Simulation summary

Task: estimate the r²SCAN result for Tl3GaAlSb5 (space group Imm2).
Answer: E_f 0.0 eV/atom